DFT results

PbMgS$_2$ (space group P$\bar{6}$m2); r2SCAN+rVV10 (remark: doubtful); near-Fermi-level density of states (DOS, window half-width ≈ 0.2 eV): 0.112 states/eV per atom
cubic NbC; DFT-PBE; near-Fermi-level density of states (DOS, window half-width ≈ 0.2 eV): 0.370 states/eV per atom; ⟨v$_F$⟩: 8.032 10⁵ m/s